TaP in I41md, free-standing 1.14 nm thick (001) film, 8 atomic layers, unlike faces with the top one Ta-terminated, with 9 O atoms/nm² adsorbed in an ordered layer on the top face, 300 K, current along the more conductive in-plane <100> axis by RPBE on rescaled r2SCAN geometries (remark: not checked against measurements) → ballistic conductance per width (Fermi level shifted by -0.2 eV) 5.62 G₀/nm, ballistic conductance per width (Fermi level shifted by -0.1 eV) 5.08 G₀/nm, ballistic conductance per width (Fermi level shifted by +0.1 eV) 3.67 G₀/nm, ballistic conductance per width (Fermi level shifted by +0.2 eV) 3.44 G₀/nm
OsAl in Pm-3m, free-standing 0.43 nm thick (111) film, 5 atomic layers, both faces Al-terminated, 300 K, current along [10-1] by PBEsol on rescaled r2SCAN geometries (remark: not checked against measurements; functionals differ widely on its moments) → ballistic conductance per width 5.88 G₀/nm, ballistic conductance per cross-sectional area 1.05 ×10¹⁵ S/m², ratio to the bulk's ballistic conductance per area 0.769, ratio to the bulk's conductivity (at the same constant relaxation time) 0.472
cubic CoSi in P2$_{1}$3, cubic, freestanding 0.76-nm-thick (111)-oriented thin film, 12 atomic layers, unlike faces with the top one Co-terminated and cut 0.71 Å above the next Si layer, with 3 F atoms/nm² adsorbed in an ordered layer on the top face, 300 K, current along [1-21] by RPBE on rescaled r2SCAN geometries (remark: not checked against measurements; functionals differ widely on its moments) → ballistic conductance per width 2.47 G₀/nm, ballistic conductance per cross-sectional area 0.248 ×10¹⁵ S/m², ratio to the bulk's ballistic conductance per area 3.25, ratio to the bulk's conductivity (at the same constant relaxation time) 2.43, share of the ballistic conductance in the majority spin channel 49 %, ratio to the clean film's ballistic conductance (along the same crystal direction) 0.930
tetragonal Al$_{3}$Hf in I4/mmm, tetragonal, freestanding 0.94-nm-thick (112)-oriented thin film, D022 structure, 4 atomic layers, 300 K, current along [11-1] by r2SCAN (remark: not checked against measurements) → ballistic conductance per width (Fermi level shifted by -0.2 eV) 4.75 G₀/nm, ballistic conductance per width (Fermi level shifted by -0.1 eV) 6.00 G₀/nm, ballistic conductance per width (Fermi level shifted by +0.1 eV) 4.41 G₀/nm, ballistic conductance per width (Fermi level shifted by +0.2 eV) 4.11 G₀/nm
hexagonal MoP in P-6m2, hexagonal, freestanding 1.11-nm-thick (0001)-oriented thin film, 7 atomic layers, both faces Mo-terminated, with 5.5 Cl atoms/nm² adsorbed in an ordered layer on the top face, 300 K, current along [11-20] by PBEsol + non-self-consistent spin-orbit coupling on rescaled r2SCAN geometries (remark: not checked against measurements; the adsorbed atoms are so close that they probably repel and overlap) → ballistic conductance per width 8.23 G₀/nm, ballistic conductance per cross-sectional area 0.577 ×10¹⁵ S/m², ratio to the bulk's ballistic conductance per area 0.919, ratio to the bulk's conductivity (at the same constant relaxation time) 0.386, ratio to the clean film's ballistic conductance (along the same crystal direction) 0.856
hexagonal Al$_{3}$Ir in P6$_{3}$/mmc, hexagonal, freestanding 0.64-nm-thick (11-20)-oriented thin film, 3 atomic layers, 300 K, current along [1-100] by PBEsol + non-self-consistent spin-orbit coupling on rescaled r2SCAN geometries (remark: not checked against measurements) → ballistic conductance per width 4.32 G₀/nm, ballistic conductance per cross-sectional area 0.522 ×10¹⁵ S/m², ratio to the bulk's ballistic conductance per area 2.00, ratio to the bulk's conductivity (at the same constant relaxation time) 1.51
tetragonal NbP in I4$_{1}$md, tetragonal, freestanding 1.09-nm-thick (112)-oriented thin film, 10 atomic layers, unlike faces with the top one Nb-terminated, with 3.4 F atoms/nm² adsorbed in an ordered layer on the top face, 300 K, current along [1-10] by RPBE on rescaled r2SCAN geometries (remark: not checked against measurements; functionals differ widely on its moments) → ballistic conductance per width (Fermi level shifted by -0.2 eV) 1.71 G₀/nm, ballistic conductance per width (Fermi level shifted by -0.1 eV) 2.01 G₀/nm, ballistic conductance per width (Fermi level shifted by +0.1 eV) 3.31 G₀/nm, ballistic conductance per width (Fermi level shifted by +0.2 eV) 3.94 G₀/nm
orthorhombic NiSi in Pnma, orthorhombic, freestanding 1.28-nm-thick (100)-oriented thin film, 20 atomic layers, both faces Si-terminated and cut 0.87 Å above the next Ni layer, with 5.4 N atoms/nm² adsorbed in an ordered layer on the top face, 300 K, current along [001] by r2SCAN (remark: not checked against measurements; partly reconstructed from the ideal cut; magnetic here, unlike the bulk, perhaps spuriously; functionals differ widely on its moments) → ballistic conductance per width (Fermi level shifted by -0.2 eV) 3.81 G₀/nm, ballistic conductance per width (Fermi level shifted by -0.1 eV) 4.80 G₀/nm, ballistic conductance per width (Fermi level shifted by +0.1 eV) 5.64 G₀/nm, ballistic conductance per width (Fermi level shifted by +0.2 eV) 5.29 G₀/nm
cubic ZrN in Fm-3m, cubic, freestanding 1.13-nm-thick (110)-oriented thin film, 7 atomic layers, 300 K, current along [001] by PBEsol on rescaled r2SCAN geometries (remark: not checked against measurements) → ballistic conductance per width (Fermi level shifted by -0.2 eV) 10.5 G₀/nm, ballistic conductance per width (Fermi level shifted by -0.1 eV) 11.4 G₀/nm, ballistic conductance per width (Fermi level shifted by +0.1 eV) 12.3 G₀/nm, ballistic conductance per width (Fermi level shifted by +0.2 eV) 12.3 G₀/nm
hexagonal Os in P6$_{3}$/mmc, hexagonal, freestanding 0.65-nm-thick (0001)-oriented thin film, 3 atomic layers, with 7.7 F atoms/nm² adsorbed in an ordered layer on the top face, 300 K, current along [1-100] by PBEsol + non-self-consistent spin-orbit coupling on rescaled r2SCAN geometries (remark: not checked against measurements) → ballistic conductance per width (Fermi level shifted by -0.2 eV) 9.49 G₀/nm, ballistic conductance per width (Fermi level shifted by -0.1 eV) 9.17 G₀/nm, ballistic conductance per width (Fermi level shifted by +0.1 eV) 9.44 G₀/nm, ballistic conductance per width (Fermi level shifted by +0.2 eV) 9.81 G₀/nm
Ru2Al3 in I4/mmm, free-standing 0.22 nm thick (110) film, 1 atomic layer, 300 K, current along [1-10] by RPBE on rescaled r2SCAN geometries (remark: not checked against measurements) → ballistic conductance per width 3.90 G₀/nm, ballistic conductance per cross-sectional area 1.37 ×10¹⁵ S/m², ratio to the bulk's ballistic conductance per area 2.74, ratio to the bulk's conductivity (at the same constant relaxation time) 3.28, share of the ballistic conductance in the better-conducting spin channel 50 %
orthorhombic TiSi$_{2}$ in Cmcm, orthorhombic, freestanding 0.8-nm-thick (110)-oriented thin film, 14 atomic layers, both faces Si-terminated and cut 0.40 Å above the next Si layer, 300 K, current along [1-10] by RPBE on rescaled r2SCAN geometries (remark: not checked against measurements) → ballistic conductance per width 4.12 G₀/nm, ballistic conductance per cross-sectional area 0.397 ×10¹⁵ S/m², ratio to the bulk's ballistic conductance per area 1.67, ratio to the bulk's conductivity (at the same constant relaxation time) 1.22